{"formula": "monoclinic HfTe₃", "sg": "P2₁/m", "xc": "optB86b-vdW", "net magnetic moment [μB/atom]": 0.00}
{"formula": "rhombohedral CuAlSiO₄", "sg": "R3c", "xc": "r2SCAN meta-GGA", "formation energy [eV/atom]": -2.47}
{"formula": "Zr4NbC5", "sg": "I4/mmm", "xc": "r2SCAN meta-GGA", "phonon-limited resistivity at 300 K [μΩ cm]": 26.7}
{"formula": "Zn₂SiO₄ phase III", "measured": "Zn2SiO4 (willemite, R-3): band gap = 5.4 eV", "xc": "r2SCAN meta-GGA", "calculated band gap [eV]": 3.38}
{"formula": "HgInAsSe", "sg": "R3m", "xc": "r2SCAN meta-GGA", "remark": "without scattering by electrons", "lattice thermal conductivity along a at 300 K by the Boltzmann equation in r2SCAN [W/(m K)]": 1.91, "lattice thermal conductivity along b at 300 K by the Boltzmann equation in r2SCAN [W/(m K)]": 1.91, "lattice thermal conductivity along c at 300 K by the Boltzmann equation in r2SCAN [W/(m K)]": 1.17, "mean lattice thermal conductivity with one isotope of each element at 300 K by the Boltzmann equation in r2SCAN [W/(m K)]": 1.67, "lattice thermal conductivity in its best direction at 300 K by the Boltzmann equation in r2SCAN [W/(m K)]": 1.91}
{"formula": "Fe6GaTi5O18", "sg": "P1", "xc": "r2SCAN+U", "calculated band gap [eV]": 1.41}
{"formula": "rhombohedral SrGa₂Br₆", "sg": "R3", "xc": "a photodiode's simulation (drift-diffusion, with HSE06's gap and AMSET on r2SCAN's bands)", "remark": "for evenly absorbed light, since the calculation absorbs none", "photodiode bandwidth [GHz]": 0.11, "saturation current density [A/cm²]": 16.0}
{"formula": "B2 ZrIr", "xc": "r2SCAN meta-GGA", "formation energy [eV/atom]": -0.86}
{"formula": "orthorhombic K₂CdO₂", "sg": "Pbcn", "xc": "r2SCAN meta-GGA", "shear modulus [GPa]": 18, "Young's modulus [GPa]": 48}
{"formula": "orthorhombic Sc₂CuSi₃", "sg": "Fmmm", "xc": "r2SCAN, with independent particles", "film's extinction coefficient k at 193 nm": 2.60, "film's refractive index n at 193 nm": 1.57}
{"formula": "monoclinic Al₂Te₅", "sg": "C2/m", "xc": "rev-vdW-DF2", "density [g/cm³]": 5.11, "energy above competing phases [meV/atom]": -12}
{"formula": "trigonal BiGaTeO₆", "sg": "P312", "xc": "r2SCAN meta-GGA", "static dielectric constant": 24.2}
{"formula": "rhombohedral Al₂Ti₅N₃", "sg": "R3̄m", "xc": "r2SCAN meta-GGA", "shear modulus [GPa]": 132, "Young's modulus [GPa]": 320}
{"formula": "monoclinic Nd₄Cu₂O₇", "sg": "C2/m", "xc": "r2SCAN+U", "formation energy [eV/atom]": -2.96}
{"formula": "monoclinic LaRuSi₂", "sg": "P2₁/m", "xc": "r2SCAN meta-GGA", "volume [Å³/atom]": 19.1}
{"formula": "rhombohedral Sr₂RhGa", "sg": "R3m", "xc": "r2SCAN meta-GGA", "width of the hyperbolic range of photon energy [eV]": 0.00, "chroma C*": 1, "lightness L*": 77, "redness a*": 0.00, "yellowness b*": -1, "least plasma energy over polarisations [eV]": 3.31}